First-principles data

Cd3Mg3Se5Te [P3m1, No. 156] (-0.8% uniaxial strain along [0001]) was studied in r2SCAN meta-GGA, where its energy relative to the unstrained cell equals 0.318 meV/atom and its uniaxial stress, positive in tension equals -0.443 GPa.
Cu2HgSSe3Ti [Cm, No. 8] (+4.5% shear strain between [001] and [010]) was studied in r2SCAN+SOC, where its energy relative to the unstrained cell equals 2.416 meV/atom and its shear stress equals 0.768 GPa.
Pb2SnS3 [Immm] (+1% biaxial strain in the (010) plane) was studied in AM05, where its energy relative to the unstrained cell equals 2.351 meV/atom and its mean in-plane stress, positive in tension equals 1.424 GPa.
CdCl6KSb [P312, No. 149] (-1% biaxial strain in the (0001) plane) was studied in DFT (PBEsol), where its energy relative to the unstrained cell equals 0.599 meV/atom and its mean in-plane stress, positive in tension equals -0.311 GPa.
Within DFT (PBEsol), Pb5Rh4Sn3 [P-43m, No. 215] (+2.4% uniaxial strain along [110]) is found to have an energy relative to the unstrained cell of 1.774 meV/atom and a uniaxial stress, positive in tension of 1.317 GPa.
post-perovskite CaO3Sn (+1% uniaxial strain along [100]) was studied in DFT (PBEsol), where its energy relative to the unstrained cell equals 1.203 meV/atom and its uniaxial stress, positive in tension equals 3.156 GPa.
MgC2 [P42/mnm] (-0.8% biaxial strain in the (110) plane) was studied in r2SCAN meta-GGA, where its energy relative to the unstrained cell equals 1.056 meV/atom and its mean in-plane stress, positive in tension equals -1.694 GPa.
MgSSeZn [P1, No. 1] (+1.2% biaxial strain in the (001) plane) was studied in r2SCAN meta-GGA, where its energy relative to the unstrained cell equals 1.919 meV/atom and its mean in-plane stress, positive in tension equals 1.151 GPa.
Cs2I4Se [I4/mmm, No. 139] (+1.5% biaxial strain in the (001) plane) was studied in TM, where its energy relative to the unstrained cell equals 0.889 meV/atom and its mean in-plane stress, positive in tension equals 0.201 GPa.
Within r2SCAN+rVV10, WMo2STe3Se2 [Cm] (+3% biaxial strain in the (001) plane) is found to have an energy relative to the unstrained cell of 22.97 meV/atom and a mean in-plane stress, positive in tension of 5.091 GPa.
AlInGa2N2As2 [Pm] (+3% biaxial strain in the (001) plane) was studied in PET-OMat-S (machine-learned potential), where its energy relative to the unstrained cell equals 17.28 meV/atom and its mean in-plane stress, positive in tension equals 4.995 GPa.
Within Stillinger-Weber (force field), Cd4ZnSeTe4 [I-4m2] (-0.75% biaxial strain in the (001) plane) is found to have an energy relative to the unstrained cell of 0.797 meV/atom and a mean in-plane stress, positive in tension of -0.543 GPa.
ZrTiPt2Si2 [P-4m2] (-4.5% biaxial strain in the (001) plane) was studied in DFT (PBEsol), where its energy relative to the unstrained cell equals 52.26 meV/atom and its mean in-plane stress, positive in tension equals -10.58 GPa.
Within PET-OMAD-S+D3(BJ) (machine-learned potential), CdMgSTe [Pmm2, No. 25] (-2.25% biaxial strain in the (100) plane) is found to have an energy relative to the unstrained cell of 6.300 meV/atom and a mean in-plane stress, positive in tension of -1.704 GPa.
O6PtSrTe [P312, No. 149] (-4.5% biaxial strain in the (0001) plane) was studied in vdW-DF3-opt1, where its energy relative to the unstrained cell equals 48.25 meV/atom and its mean in-plane stress, positive in tension equals -12.12 GPa.
HgMgSe2 [I-42d, No. 122] (+2% uniaxial strain along [001]) was studied in TM, where its energy relative to the unstrained cell equals 0.745 meV/atom and its uniaxial stress, positive in tension equals 0.453 GPa.
Within r2SCAN+D3(BJ), BrNTi [R-3m, No. 166] (-2% uniaxial strain along [11-20]) is found to have an energy relative to the unstrained cell of 3.006 meV/atom and a uniaxial stress, positive in tension of -3.031 GPa.
Within SevenNet-0+D3(BJ) (machine-learned potential), GaIn3SSe3 [Cm, No. 8] (+1.5% uniaxial strain along [001]) is found to have an energy relative to the unstrained cell of 1.037 meV/atom and a uniaxial stress, positive in tension of 0.806 GPa.
BiInO4 [P2/c, No. 13] (+1.5% biaxial strain in the (001) plane) was studied in DFT (PBEsol), where its energy relative to the unstrained cell equals 3.884 meV/atom and its mean in-plane stress, positive in tension equals 3.091 GPa.
Within r2SCAN meta-GGA, HfO3Pb [R3m, No. 160] (-2.25% biaxial strain in the (0001) plane) is found to have an energy relative to the unstrained cell of 14.46 meV/atom and a mean in-plane stress, positive in tension of -7.135 GPa.
wurtzite BAs [P63mc] (-4.5% uniaxial strain along [0001]) was studied in r2SCAN meta-GGA, where its energy relative to the unstrained cell equals 36.96 meV/atom and its uniaxial stress, positive in tension equals -19.89 GPa.
hexagonal BaBr2 (+1.5% uniaxial strain along [1-100]) was studied in r2SCAN meta-GGA, where its energy relative to the unstrained cell equals 0.735 meV/atom and its uniaxial stress, positive in tension equals 0.459 GPa.
Within MS2, zinc blende GeSi (+2.4% biaxial strain in the (110) plane) is found to have an energy relative to the unstrained cell of 15.30 meV/atom and a mean in-plane stress, positive in tension of 4.583 GPa.
BaNbO6Ta [Cm, No. 8] (+1.5% uniaxial strain along [001]) was studied in r2SCAN meta-GGA, where its energy relative to the unstrained cell equals 1.318 meV/atom and its uniaxial stress, positive in tension equals 1.747 GPa.
Ag2Al2Mg [C2/m, No. 12] (+3.6% biaxial strain in the (001) plane, other dimensions held) was studied in EAM (force field) (remark: doubtful: it relaxed to a cell whose proportions differ from the given one's by over 8%), where its energy relative to the unstrained cell equals 25.20 meV/atom and its mean in-plane stress, positive in tension equals 5.464 GPa.
AuBr4Tl [C2/m, No. 12] (-0.75% biaxial strain in the (010) plane) was studied in r2SCAN+rVV10, where its energy relative to the unstrained cell equals 0.404 meV/atom and its mean in-plane stress, positive in tension equals -0.269 GPa.
SrCaCdAsSb [Cmc21] (-2% uniaxial strain along [100]) was studied in MS0, where its energy relative to the unstrained cell equals 3.066 meV/atom and its uniaxial stress, positive in tension equals -1.620 GPa.
LaAgMo2O8 [I-4] (+3% biaxial strain in the (001) plane) was studied in r2SCAN+rVV10, where its energy relative to the unstrained cell equals 10.50 meV/atom and its mean in-plane stress, positive in tension equals 3.852 GPa.
GaAl7N8 [Cmmm] (-2% biaxial strain in the (001) plane) was studied in r2SCAN meta-GGA, where its energy relative to the unstrained cell equals 15.81 meV/atom and its mean in-plane stress, positive in tension equals -15.29 GPa.
Within r2SCAN meta-GGA, cubic KO3Ta (-1.5% biaxial strain in the (110) plane) is found to have an energy relative to the unstrained cell of 8.225 meV/atom and a mean in-plane stress, positive in tension of -6.757 GPa.
Within DFT (PBEsol), MgNOSc [P4/mmm, No. 123] (-2.4% uniaxial strain along [001]) is found to have an energy relative to the unstrained cell of 6.544 meV/atom and a uniaxial stress, positive in tension of -8.470 GPa.
LuMoO4Cl [P-1] (+2% biaxial strain in the (001) plane, other dimensions held) was studied in optPBE-vdW, where its energy relative to the unstrained cell equals 6.886 meV/atom and its mean in-plane stress, positive in tension equals 3.392 GPa.